Calculated properties

antifluorite Na$_{2}$Se(110) slab, 14.5 Å film
functional: DFT-PBE
electron affinity: 2.67 eV

Ga3Al2InSb6 [Cm]
functional: DFT-r2SCAN
remark: doubtful: the cells may differ in a second way, such as a distortion that only some of them made, so their differences needn't come from the stated change
density of states within about 0.4 eV of the Fermi energy: 0.360 states/eV per atom

ordered Sn$_{0.25}$Si$_{0.25}$Ge$_{0.5}$ [#160], neutral silicon vacancy, 28-atom cell, from the pure elements
functional: DFT-PBEsol
ΔE$_{f}$: 0.84 eV

In₂AlGaO₆ [R3, #146]
functional: DFT-PBEsol
m$_{e}$*: 0.22 m_e

Fe$_{3}$Mn(11$\bar{2}$0) slab [#187], 7.3 Å film
functional: MEAM (force field)
surface energy: 2.15 J/m2

ordered Ge$_{1.5}$Si$_{1.5}$N$_{4}$ [#6]
functional: DFT-PBEsol
computed widest band gap in the vicinity of the Fermi level: 3.267 eV
computed electronic gap between occupied and empty levels: 3.267 eV

Cs4AgAu3O4 [Fmm2], Pb substituting for Au (site 1 of 2), 1 in 9
functional: DFT-PBEsol
total magnetization of the cell: 1 μ_B
maximum spin magnetic moment on a single atom: 0.047 μ_B

Br$_{2}$CdI$_{2}$Mg [#25], substitutional sulfur on the iodine site (next to 2 Cd), 1 in 8
functional: DFT (LDA)
remark: doubtful: the moment doesn't fit the electron count, so bands are partly filled on this k-mesh
total magnetization of the cell: 0.539 μ_B
maximum spin magnetic moment on a single atom: 0.502 μ_B